Calculated properties

DFT (r2SCAN) run on As3 Ba3 Ga1(010) slab (No. 62) finished: ionization potential (IP) = 2.96 eV
DFT (r2SCAN) run on tetragonal perovskite PbVO3 finished: maximum local moment m_max = 0.69 μB, Js = 0.00 T, magnetic energy difference ΔE = E_other − EFM (lowest-energy other order) = -19 meV per magnetic atom
DFT (r2SCAN) run on O6 Pd2 Ti1(110) slab (No. 136) finished: surface energy per unit area = 1.20 J/m^2
r²SCAN+rVV10 run on Au1 Ba2 F3 Mn1 Te2 (No. 12) finished: atomic volume = 24.7 Å³ per atom
r²SCAN+U run on Fe2 O5 V1 (No. 91) finished: crystallographic density Dx = 4.08 g/cm^3, energy above the lowest-energy combination of other phases = 57 meV atom⁻¹
r²SCAN+rVV10 run on Co1 S6 Ti1 W2 (No. 187) (remark: the magnetic order is undecided) finished: magnetic moment per atom = 0.00 μ_B/atom
DFT (r2SCAN) run on Al1 Co1 Mn1 (No. 63) finished: bulk elastic modulus = 139 GPa
DFT (r2SCAN) run on Au5 P1 Pt4 (No. 63) finished: atomic volume = 16.4 Å³ per atom
hybrid DFT (HSE06) run on Be3(BO3)(CO3)(OH) (No. 1) finished: calculated band gap Eg = 7.29 eV
r²SCAN+rVV10 run on Cl1 I2 O1 Ta1 (No. 12) finished: formation energy from the elements = -1.53 eV atom⁻¹
DFT (r2SCAN) run on SrTi2H6 (I41md) finished: atomic volume = 9.6 Å³ per atom
DFT (r2SCAN) run on Zr6MnRu3Al2O2 (R-3m), (10-14) surface finished: surface energy per unit area = 2.05 J/m^2